Simulation summary

crystal & symmetry & system & theory & remark & result \\
\hline
silver tetrachloroaurate (AgAuCl4) & C2/c & 2D form, 1 layer & optB88-vdW & - & ionization potential (IP) 6.99 eV \\
TiNb & I4/mmm & (110)-oriented surface, 14.7 Å film & r²SCAN & - & density of states within about 0.2 eV of the Fermi energy 1.520 states/eV per atom \\
TbNi2P2 & I4/mmm & - & r²SCAN & - & net spin moment 1.19 μ_B/atom \\
Ba2CuZn & R3m & (11-20)-oriented surface, 8.9 Å film & r²SCAN & - & density of states within about 0.2 eV of the Fermi energy 0.944 states/eV per atom \\
RbCdInCl6 & P312 & - & HISS & - & calculated E_gap 5.70 eV \\
LiGdO2 & Pnma & (100)-oriented surface, 11.3 Å film & r²SCAN & - & maximum site-projected spin moment 6.748 Bohr magnetons \\
TiVZn4 & P4/mmm & - & LDA (VWN) & - & density of states within about 0.2 eV of the Fermi energy 0.574 states/eV per atom \\
Mo2Al2B7C & Fmm2 & close pair & HISS & - & density of states within about 0.4 eV of the Fermi energy 0.183 states/eV per atom \\
MgHf4Zn5 & P4/mmm & (110)-oriented surface, 6.9 Å film & GGA-PBEsol & - & density of states within about 0.2 eV of the Fermi energy 0.858 states/eV per atom \\
TaNb5As2P4 & P1 & neutral P vacancy (site 3 of 4), 48-atom cell & r²SCAN & - & mean outward displacement of first-shell atoms from the defect site 0.042 Å; greatest distance moved by any host atom 0.087 Å \\
Si8C5Ge3 & Cm & P on the Ge site (site 1 of 3), 1 in 6 & rev-vdW-DF2 & doubtful: it includes the strain energy of another functional's geometry & substitution energy -0.72 eV \\
Cd3Hg2Se4Te & P1 & Al on the Hg site (next to 2 Se and 2 Te), 1 in 6 & vdW-DF & doubtful: it includes the strain energy of another functional's geometry & substitution energy -1.07 eV \\
V8Au2AlSiB4 & Imm2 & - & HSE & - & density of states within about 0.4 eV of the Fermi energy 0.325 states/eV per atom; excess enthalpy over a mechanical mixture of P-6m2 V4AuAlB2 and P-6m2 V4AuSiB2 -3.135 meV atom⁻¹ \\
FePd9Sn2 & P4/mmm & neutral Pd-on-Sn antisite, 24-atom cell, from the pure elements & mBEEF & doubtful: it includes the strain energy of another functional's geometry & ΔEf 2.11 eV \\
Ga7AlSe6S2 & P3m1 & neutral Ga vacancy defect (site 4 of 7), 48-atom cell, from the pure elements & r²SCAN+D3(BJ) & - & ΔEf 3.06 eV \\
CsCaP & P4/nmm & neutral P interstitial, 48-atom cell & DD-r²SCANH & doubtful & calculated largest Eg near the Fermi energy 1.360 eV \\